When the aqueous cleavage of the W-O bond of WO2(OH)-OWO2OH (a cluster model of WO3) by H3PO4 (3 further explicit waters, etchant at 1 mol/L, a path on which the metal first binds the new group) is calculated with ωB97M-V/SMD//B3LYP-D4 (remark: this method missed its lab check; the change with temperature is unreliable; rough, as its top isn't a saddle; the metal has fewer neighbors than in many solids, so may react far more easily than its film; the metal may hold too few waters; ωB97M-V's barriers on metals are below measured ones; forms with a further bridge, which can be much lower, were left out), the Gibbs energy barrier at 80 °C (largest rise from the reactants or any minimum reached first) is 43.9 kJ/mol, the log10 of the Eyring rate per bond in s⁻¹ (80 °C, 1 mol/L of etchant) is 6.4, the Gibbs energy barrier at 160 °C (largest rise from the reactants or any minimum reached first) is 45.0 kJ/mol and the log10 of the Eyring rate per bond in s⁻¹ (160 °C, 1 mol/L of etchant) is 7.5.
We ran ωB97M-V/SMD//B3LYP-D4 on Y-O bond breaking by HCl(aq) in Y$_2$O$_3$ modeled as an Y(OH)$_2$(H$_2$O)-OY(OH)$_2$(H$_2$O) cluster (microsolvated by 3 additional H2O, c(preassociated etchant) = 1 mol/L, entering ligand first adds to the metal center) (remark: this method missed its lab check; the change with temperature is unreliable; the metal has fewer neighbors than in many solids, so may react far more easily than its film; the metal may hold too few waters; ωB97M-V's barriers on metals are below measured ones; forms with a further bridge, which can be much lower, were left out) and found that its Gibbs energy barrier at 80 °C (largest rise from the reactants or any minimum reached first) is 57.1 kJ/mol and its log10 of the Eyring rate per bond in s⁻¹ (80 °C, 1 mol/L of preassociated etchant) is 4.4.
When the aqueous cleavage of the Si-N bond of SiH-NH at a corner of the cage Si4(NH)6, whose other corners bear H (a cluster model of silicon nitride) by water (pure water, 3 explicit water molecules added, via the associative pathway) is calculated with ωB97M-V/SMD//B3LYP-D4 (remark: this method missed its lab check; the change with temperature is unreliable; ωB97M-V's Si-N barriers are far below those from measured etch rates), the Gibbs energy barrier at 80 °C (largest rise from the reactants or any minimum reached first) is 88.4 kJ/mol, the log10 of the Eyring rate per bond in s⁻¹ (80 °C, in pure water) is -0.2, the Gibbs energy barrier at 160 °C (largest rise from the reactants or any minimum reached first) is 101.5 kJ/mol and the log10 of the Eyring rate per bond in s⁻¹ (160 °C, in pure water) is 0.7.
We ran ωB97M-V/SMD//B3LYP-D4 on the reaction of HF(aq) with the low-k SiOCH model cluster Si(OSiH$_3$)$_3$-CH$_3$ that cleaves the Si–C bond (explicit solvation by 3 extra waters, 1 molar etchant, direct channel, not via an adduct) (remark: this method missed its lab check; the change with temperature is unreliable) and found that its Gibbs energy barrier at 80 °C (largest rise from the reactants or any minimum reached first) is 186.0 kJ/mol and its log10 of the Eyring rate per bond in s⁻¹ (80 °C, 1 mol/L of etchant) is -14.6.
We ran ωB97M-V/SMD//B3LYP-D4 on Si-O bond breaking by F⁻ (aqueous, SiO_xN_y cluster model SiF$_3$-OSi(NH$_2$)$_3$) (3 additional explicit H₂O, etchant at 1 mol L⁻¹, associative reaction path) (remark: this method missed its lab check; the change with temperature is unreliable) and found that its Gibbs energy barrier at 80 °C (largest rise from the reactants or any minimum reached first) is 50.0 kJ/mol and its log10 of the Eyring rate per bond in s⁻¹ (80 °C, 1 mol/L of etchant) is 5.5.
We ran ωB97M-V/SMD//B3LYP-D4 on the aqueous cleavage of the Si-F bond of Si(OH)2F-F by water (helped by HF) (3 further explicit waters, etchant at 1 mol/L, associative path) (remark: this method missed its lab check; the change with temperature is unreliable) and found that its Gibbs energy barrier at 80 °C (largest rise from the reactants or any minimum reached first) is 67.9 kJ/mol and its log10 of the Eyring rate per bond in s⁻¹ (80 °C, 1 mol/L of etchant) is 2.8.
When Ge-Si bond breaking by OH⁻(aq) in SiGe modeled as a GeH(SiH$_3$)F-SiH$_3$ cluster (3 additional explicit H₂O, etchant at 1 mol L⁻¹, associative reaction path) is calculated with ωB97M-V/SMD//B3LYP-D4 (remark: this method missed its lab check; the change with temperature is unreliable; rough, as its top isn't a saddle; a lower path may exist; ωB97M-V's barriers for Ge and SiGe are far above those from measured etch rates), the Gibbs energy barrier at 80 °C (largest rise from the reactants or any minimum reached first) is 153.9 kJ/mol and the log10 of the Eyring rate per bond in s⁻¹ (80 °C, 1 mol/L of etchant) is -9.9.
We ran ωB97M-V/SMD//B3LYP-D4 on the aqueous cleavage of the Sn-O bond of Sn(OH)3-OZn(OH)(H2O)2 (a cluster model of an oxide of In, Ga, Zn or Sn, such as IGZO or ITO) by F⁻ (3 additional explicit water molecules, 1 M etchant, pathway in which the metal first binds the incoming group) (remark: this method missed its lab check; the change with temperature is unreliable; the metal has fewer neighbors than in many solids, so may react far more easily than its film; the metal may hold too few waters; ωB97M-V's barriers on metals are below measured ones; forms with a further bridge, which can be much lower, were left out) and found that its Gibbs energy barrier at 80 °C (largest rise from the reactants or any minimum reached first) is 56.6 kJ/mol and its log10 of the Eyring rate per bond in s⁻¹ (80 °C, 1 mol/L of etchant) is 4.5.
When B-N bond breaking by HF$_2$⁻(aq) in SiBN modeled as a B(OH)$_2$-NHSiH$_3$ cluster (3 additional explicit H₂O, etchant at 1 mol L⁻¹, associative reaction path) is calculated with ωB97M-V/SMD//B3LYP-D4 (remark: this method missed its lab check; the change with temperature is unreliable), the Gibbs energy barrier at 80 °C (largest rise from the reactants or any minimum reached first) is 76.8 kJ/mol and the log10 of the Eyring rate per bond in s⁻¹ (80 °C, 1 mol/L of etchant) is 1.5.
When Al-N bond breaking by HF$_2$⁻(aq) in AlN modeled as an Al(OH)$_2$(H$_2$O)-NHAl(OH)$_2$(H$_2$O) cluster (3 additional explicit water molecules, 1 M etchant, pathway in which the metal first binds the incoming group) is calculated with ωB97M-V/SMD//B3LYP-D4 (remark: this method missed its lab check; the change with temperature is unreliable; the metal has fewer neighbors than in many solids, so may react far more easily than its film; the metal may hold too few waters; ωB97M-V's barriers on metals are below measured ones; forms with a further bridge, which can be much lower, were left out), the Gibbs energy barrier at 80 °C (largest rise from the reactants or any minimum reached first) is 44.1 kJ/mol and the log10 of the Eyring rate per bond in s⁻¹ (80 °C, 1 mol/L of etchant) is 6.3.
When the H3O⁺-assisted cleavage of the Si–N bond of Si(OH)3-NHSi(OH)3 (a Si3N4 model cluster) by HF in water (3 further explicit waters, etchant at 1 mol/L, its parts already together, associative path) is calculated with ωB97M-V/SMD//B3LYP-D4 (remark: this method missed its lab check; the change with temperature is unreliable; ωB97M-V's Si-N barriers are far below those from measured etch rates), the Gibbs energy barrier at 80 °C (largest rise from the reactants or any minimum reached first) is 29.4 kJ/mol and the log10 of the Eyring rate per bond in s⁻¹ (80 °C, 1 mol/L of preassociated etchant) is 8.5.
We ran ωB97M-V/SMD//B3LYP-D4 on the aqueous cleavage of the Si-O bond of Si(OH)F2-OH by OH⁻ (3 additional explicit H₂O, etchant at 1 mol L⁻¹, associative reaction path) (remark: this method missed its lab check; the change with temperature is unreliable) and found that its Gibbs energy barrier at 80 °C (largest rise from the reactants or any minimum reached first) is 74.6 kJ/mol and its log10 of the Eyring rate per bond in s⁻¹ (80 °C, 1 mol/L of etchant) is 1.8.